DFT results

[HSEsol] KCu16Be7Si8Te31Br (space group Cm): calculated band-gap energy = 0.86 eV
[r2SCAN] NiPd4Al (space group Cmmm), V_Ni× defect: change in total cell magnetization due to one vacancy = 1.33 Bohr magnetons